Simulation summary

crystal, symmetry, case, theory, remark, result
bare Ru(0001), -, "band of the C-C stretch of CH3 bonded to C (mixed with the rock of CH3 bonded to C; skeletal bend at S bonded to C and three Ru; one mode per cell) at the reacting site after the step EtSH → SEt* + H* (EtSH dissociates at a bond to H), 1.0 nm² cell", r2SCAN+rVV10, not checked against measurements; the product may have lower forms, "infrared intensity (per cell, field normal to the surface) 1.4 km/mol"
isolated slab with 8 metal-atom layers built from bulk ferroelectric Pca21 ZrO2 in the (011) orientation, -, "polar axis along c, under -3% biaxial strain, clean surfaces labeled by the as-cut polarization", r2SCAN+rVV10, not checked against measurements, "in-plane stress along the cell's 5.12 Å edge (of the equally strained bulk crystal, positive if tensile) -12.80 GPa; in-plane stress perpendicular to the cell's 5.12 Å edge (of the equally strained bulk crystal, positive if tensile) -10.58 GPa; in-plane shear stress magnitude along the cell's 5.12 Å edge (of the equally strained bulk crystal) 0.00 GPa"
amorphous InGaZnO4 of low density (5.24 g/cm³), -, "H atom (neighbours In at 1.80 Å (which has 5 O); nearest O at 2.61 and 2.66 Å) at interstitial H (charge -1; as H on metal; nearest metals In at 1.8 Å, Zn at 2.7 Å, Zn at 2.7 Å, Ga at 2.9 Å and Ga at 3.3 Å)", HSE06 on r2SCAN geometries, "such values missed their lab check, which had only other elements; a learned potential made the glass; usually not the lowest form at this charge", quadrupole coupling C_Q of ²H 0.048 MHz; field-gradient asymmetry η 0.03
"silanol-terminated SiO2 (α-cristobalite, (101) face) with 4.9 single ≡Si–OH sites per nm²", -, "Hf atom (in C6H15HfO3; bonded to 3 O, and to 2 O of the surface) of the adsorbed product of the step O-H* + Hf(OEt)4 → O-Hf(OEt)3* + EtOH, areal coverage of 0.61 per square nanometer", r2SCAN on r2SCAN+rVV10 geometries, the product may have lower forms, "Bader charge of Hf (ground state) 2.59 e; Bader charge of Hf (with the core hole, counting its charge) 2.74 e; adsorbate's gain of Bader electrons with the core hole (which overstates the charge transfer) 0.25"
"bare Si(100), with buckled dimers (p(2×2))", -, "surface Si atom (bonded to H and 3 Si; 0.3 Å below the adsorbate-free surface's top heavy atom) beside reacted H2S (split into SH (on Si) and H (on Si)), coverage 0.85 per nm²", r2SCAN ΔSCF on r2SCAN+rVV10 geometries, "its lab check passed, but had no case like this; other products may be lower", "core-level Si 2p3/2 binding energy (from the vacuum level of the adsorbate-free surface, calibrated to one measured line) 104.60 eV; core-level Si 2p3/2 binding-energy shift (relative to the substrate's own line) 0.36 eV; initial-state part of the Si 2p3/2 shift (relative to the substrate's own line) 0.16 eV; final-state (screening) part of the Si 2p3/2 shift (relative to the substrate's own line) 0.20 eV"
Mo(cyclo[C(CHCH3)CHCHCHCHCH])(PhEt) adsorbed on Mo(110) precovered with 4.6 CN per nm², -, "1.75 nm² cell, PhEt: ethylbenzene", optB88-vdW//rev-vdW-DF2, the same calculation in rev-vdW-DF2 missed its lab check on clean surfaces; it binds differently on the clean surface, change in adsorption energy from the clean surface (positive if weaker) 2.99 eV
gas-phase DEA channel Sn(NCO)4 + e⁻ → Sn(NCO)3⁻ + NCO, -, -, r2SCAN-D4//ωB97X-D3(BJ), not checked against measurements, thermochemical threshold energy at 0 K -0.88 eV
*SiClCH3 → *CH3 + *SiCl on the Si-terminated (112) facet of tetragonal-phase MoSi2, -, -, RPBE//rev-vdW-DF2, -, activation barrier from the adsorbed reactant 1.33 eV
a Si dangling bond (backed by two Si and one O) with added H near the interface of HfO2/SiO2 on Si(001), -, "0.6 Å into the Si from interface 1, the upper (001) face of Si against SiO2", r2SCAN meta-GGA, one site in one model; this method missed its lab check, Si-H bond length (charge state 0) 1.480 Å; harmonic Si-H stretch wavenumber (charge state 0) 2223 cm-1; anharmonic Si-H stretch wavenumber (charge state 0) 2153 cm-1; harmonic Si-D stretch wavenumber (charge state 0) 1599 cm-1; anharmonic Si-D stretch wavenumber (charge state 0) 1563 cm-1
F at the fcc Rh Σ5 (310)[001] symmetric tilt GB, -, solute coverage of one atom per 0.91 nm², r2SCAN meta-GGA, not checked against measurements, free-surface segregation energy from a substitutional site in bulk Rh (negative if bound) (solute at its most stable site on either fracture surface) -4.18 eV
Pt(MeCp)Me3 adsorbed on amorphous HfO2 with 6.7 OH per nm², -, "molecular adsorbate, areal density 0.84 nm⁻²", r2SCAN+rVV10, "one small patch, and a learned potential made the glass", shortest nonbonded distance from adsorbate H to surface Hf 3.02 Å; largest change in Pt-C bond length on adsorption -0.034 Å
β-Si3N4, #176, "Mn substitutional on Si (Mn_Si), at the chemical-potential limit giving the lowest formation energy, Δμ(Mn) = -0.65 eV, Δμ(Si) = -1.6 eV (elemental references)", r2SCAN with HSE06 band edges, not checked against measurements, formation energy with Fermi level at valence band top (charge +1) 1.67 eV; formation energy with Fermi level at valence band top (charge 0) 2.82 eV; formation energy with Fermi level at valence band top (charge -1) 4.87 eV; formation energy with Fermi level at valence band top (charge -2) 8.15 eV; formation energy with Fermi level in mid gap 1.99 eV
Al2O3 with an amorphous structure, -, "one Ar atom, at the bottleneck of one cell, in a ring of 6 Al and 6 O atoms, centered 0.88 Å from the nearest atom of the unperturbed glass, shortest contact Ar–Al 2.22 Å", r2SCAN+rVV10, a learned potential made the glass; bonds of the glass change; a lower path may be missing, length of the hop over the barrier 5.5 Å; largest net move of an atom of the glass in the hop over the barrier 0.3 Å; barrier of that single hop from its shallower side (at coarser settings) 3.58 eV; barrier of that single hop from its deeper side (at coarser settings) 4.74 eV
Ga dangling bond back-bonded to three N atoms near the SiO2/GaN(1-100) interface, -, "0.7 Å into the GaN from interface 1, total charge 0, reaction: Ga• + H2 → Ga-H + H", r2SCAN+rVV10, one path at one site in one model; a doubtful saddle; no saddle lies above both ends; not checked against measurements, forward barrier 0.93 eV
"SiCl4 on F-terminated TiN(111), with a full F layer occupying the next N layer's sites", -, "molecular adsorbate, areal density 1.08 nm⁻²", r2SCAN+rVV10, not checked against measurements; an idealized termination, adsorption energy (negative if bound) -0.39 eV
TiSi2, #70, "chlorine trapped by the titanium vacancy, Cl coordinated by 4 Ti and 6 Si, one Si displaced from its site onto the Ti sublattice, vacancy formation energy included, Cl referenced to Cl2 gas and removed Ti to elemental Ti", PBEsol on rescaled r2SCAN geometries, not checked against measurements, solution energy (without zero-point energy) 4.64 eV; solution energy (with zero-point energy from r2SCAN) 4.66 eV